HSE06+SOC predicts that Li5Pt2H9 (space group I4/mcm) has a undoped conductivity over relaxation time (a, 600 K) of 0.0022 ×10¹⁸ per Ω m s, a undoped conductivity over relaxation time (a, 900 K) of 0.047 ×10¹⁸ per Ω m s, a undoped conductivity over relaxation time (c, 600 K) of 0.0043 ×10¹⁸ per Ω m s and a undoped conductivity over relaxation time (c, 900 K) of 0.089 ×10¹⁸ per Ω m s.

r²SCAN+SOC gives YAgSeS (space group P21) a undoped conductivity over relaxation time (900 K) of 0.00057 ×10¹⁸ per Ω m s.

r²SCAN+SOC gives Sc2SiS (space group R-3m) (remark: The undoped crystal's own electrons and holes change the coefficient by 10 μV/K or more up to 10²¹ per cm³ at 300 K, up to 10²¹ at 600 K and up to 10²¹ at 900 K, and the second set's often at heavier doping and lower temperature too. Those values, of which some even have their sign reversed, hang on the overlap, and on giving electrons and holes the same relaxation time. r2SCAN can close a real gap. HSE06 gives these bands no gap) a undoped conductivity over relaxation time (a, 300 K) of 220 ×10¹⁸ per Ω m s, a undoped conductivity over relaxation time (a, 600 K) of 220 ×10¹⁸ per Ω m s, a undoped conductivity over relaxation time (a, 900 K) of 230 ×10¹⁸ per Ω m s, a undoped conductivity over relaxation time (c, 300 K) of 130 ×10¹⁸ per Ω m s, a undoped conductivity over relaxation time (c, 600 K) of 130 ×10¹⁸ per Ω m s and a undoped conductivity over relaxation time (c, 900 K) of 130 ×10¹⁸ per Ω m s.

HSE06+SOC gives SrCaZnSbAs (space group Cmc21) a undoped conductivity over relaxation time (a, 600 K) of 0.0016 ×10¹⁸ per Ω m s, a undoped conductivity over relaxation time (a, 900 K) of 0.045 ×10¹⁸ per Ω m s, a undoped conductivity over relaxation time (b, 600 K) of 0.00047 ×10¹⁸ per Ω m s, a undoped conductivity over relaxation time (b, 900 K) of 0.013 ×10¹⁸ per Ω m s, a undoped conductivity over relaxation time (c, 600 K) of 0.00061 ×10¹⁸ per Ω m s and a undoped conductivity over relaxation time (c, 900 K) of 0.017 ×10¹⁸ per Ω m s.

r²SCAN+SOC gives ZrTe3 (space group P21/m) (remark: The undoped crystal's own electrons and holes change the coefficient by 10 μV/K or more up to 10²¹ per cm³ at 300 K, up to 10²¹ at 600 K and up to 10²¹ at 900 K, and the second set's often at heavier doping and lower temperature too. Those values, of which some even have their sign reversed, hang on the overlap, and on giving electrons and holes the same relaxation time. r2SCAN can close a real gap. HSE06 gives these bands no gap) a undoped conductivity over relaxation time (best conducting, 300 K) of 550 ×10¹⁸ per Ω m s, a undoped conductivity over relaxation time (best conducting, 600 K) of 550 ×10¹⁸ per Ω m s, a undoped conductivity over relaxation time (best conducting, 900 K) of 550 ×10¹⁸ per Ω m s, a undoped conductivity over relaxation time (second, 300 K) of 92 ×10¹⁸ per Ω m s, a undoped conductivity over relaxation time (second, 600 K) of 93 ×10¹⁸ per Ω m s and a undoped conductivity over relaxation time (second, 900 K) of 95 ×10¹⁸ per Ω m s.

r²SCAN+SOC predicts that type-II clathrate Ge (space group Fd-3m) (remark: The undoped crystal's own electrons and holes change the coefficient by 10 μV/K or more up to 10¹⁸ per cm³ at 900 K, and the second set's often at heavier doping and lower temperature too. Those values hang on the gap, and on giving electrons and holes the same relaxation time. r2SCAN usually makes a gap too narrow. In the DFT code and without spin-orbit coupling, HSE06 gives these bands a gap of 1.43 eV) has a undoped conductivity over relaxation time (600 K) of 0.00047 ×10¹⁸ per Ω m s and a undoped conductivity over relaxation time (900 K) of 0.028 ×10¹⁸ per Ω m s.

r²SCAN+SOC predicts that Cu2MgGeSe4 (space group I-42m) (remark: The undoped crystal's own electrons and holes change the coefficient by 10 μV/K or more up to 10¹⁸ per cm³ at 600 K and up to 10¹⁹ at 900 K, and the second set's often at heavier doping and lower temperature too. Those values, of which some even have their sign reversed, hang on the gap, and on giving electrons and holes the same relaxation time. r2SCAN usually makes a gap too narrow. HSE06 gives these bands a gap of 1.15 eV) has a undoped conductivity over relaxation time (a, 300 K) of 0.00032 ×10¹⁸ per Ω m s, a undoped conductivity over relaxation time (a, 600 K) of 0.061 ×10¹⁸ per Ω m s, a undoped conductivity over relaxation time (a, 900 K) of 0.44 ×10¹⁸ per Ω m s, a undoped conductivity over relaxation time (c, 300 K) of 0.00035 ×10¹⁸ per Ω m s, a undoped conductivity over relaxation time (c, 600 K) of 0.066 ×10¹⁸ per Ω m s and a undoped conductivity over relaxation time (c, 900 K) of 0.44 ×10¹⁸ per Ω m s.

HSE06+SOC predicts that hexagonal Na3Sb (space group P63/mmc) has a undoped conductivity over relaxation time (a, 600 K) of 0.00099 ×10¹⁸ per Ω m s, a undoped conductivity over relaxation time (a, 900 K) of 0.030 ×10¹⁸ per Ω m s, a undoped conductivity over relaxation time (c, 600 K) of 0.00094 ×10¹⁸ per Ω m s and a undoped conductivity over relaxation time (c, 900 K) of 0.030 ×10¹⁸ per Ω m s.